Crystal  Space group  System  Method  Remark  Result
α-quartz silicon(IV) oxide  P3221, trigonal  pair made of a hydrogen interstitial and substitutional magnesium on the silicon site (H_{i}–Mg_{Si}), charge -1  r2SCAN meta-GGA  such values missed their lab check  initial-state ΔBE(O 1s) vs. defect-free crystal (single atom at r = 3.2 Å from defect center) -0.55 eV; initial-state ΔBE(O 1s) vs. defect-free crystal (single atom at r = 3.4 Å from defect center) -1.10 eV; initial-state ΔBE(Si 2p) vs. defect-free crystal (single atom at r = 3.5 Å from defect center) -1.78 eV; initial-state chemical shift of the O 1s binding energy with respect to the defect-free host, averaged over 2 atoms located 3.5 Å from the center of the defect -0.47 eV; initial-state ΔBE(Si 2p) vs. defect-free crystal (single atom at r = 3.6 Å from defect center) -1.76 eV; initial-state ΔBE(O 1s) vs. defect-free crystal (single atom at r = 3.7 Å from defect center) -0.51 eV
monoclinic hafnium dioxide  -  pair made of an oxygen vacancy and substitutional tin on the hafnium site (V_{O}–Sn_{Hf}), charge 0, on the O site with 3 Hf at 2.04 to 2.14 Å  r2SCAN meta-GGA  such values missed their lab check  initial-state ΔBE(O 1s) vs. defect-free crystal (single atom at r = 4.9 Å from defect center) 0.37 eV
ordered Hf0.5Zr0.5O2  Pc, monoclinic  pair made of an oxygen vacancy and substitutional nitrogen on the oxygen site (V_{O}–N_{O}), polar orthorhombic phase, Hf and Zr in alternate (001) planes, charge -1, on the O site with 2 Hf at 2.12 to 2.24 Å and 2 Zr at 2.15 to 2.26 Å and the O site with 2 Hf at 2.13 to 2.25 Å and 2 Zr at 2.13 to 2.26 Å  r2SCAN meta-GGA  such values missed their lab check  initial-state ΔBE(O 1s) vs. defect-free crystal (single atom at r = 2.7 Å from defect center) -0.22 eV; initial-state ΔBE(O 1s) vs. defect-free crystal (single atom at r = 2.8 Å from defect center) -0.10 eV; initial-state ΔBE(O 1s) vs. defect-free crystal (single atom at r = 2.9 Å from defect center) -0.16 eV; initial-state chemical shift of the O 1s binding energy with respect to the defect-free host, averaged over 2 atoms located 3.0 Å from the center of the defect -0.04 eV; initial-state ΔBE(O 1s) vs. defect-free crystal (single atom at r = 3.1 Å from defect center) -0.17 eV; initial-state ΔBE(O 1s) vs. defect-free crystal (single atom at r = 3.3 Å from defect center) -0.17 eV
bixbyite In2O3  Ia-3  Ga on In's site next to N on O's site, charge -1, on the In site with 6 O at 2.18 Å  r2SCAN meta-GGA  such values missed their lab check  initial-state ΔBE(O 1s) vs. defect-free crystal (single atom at r = 2.2 Å from defect center) -0.62 eV; initial-state ΔBE(O 1s) vs. defect-free crystal (single atom at r = 2.3 Å from defect center) -0.63 eV; initial-state chemical shift of the O 1s binding energy with respect to the defect-free host, averaged over 2 atoms located 2.5 Å from the center of the defect -0.44 eV; initial-state ΔBE(O 1s) vs. defect-free crystal (single atom at r = 3.1 Å from defect center) -0.40 eV; O 1s binding energy shift from the defect-free crystal in the initial-state approximation, for one atom 3.4 Å from the defect centre (lower value of 2 site types at this distance) -0.56 eV; initial-state ΔE_B(O 1s) w.r.t. perfect crystal (one atom at r = 3.4 Å from defect center, higher-valued of 2 site types at this r) -0.43 eV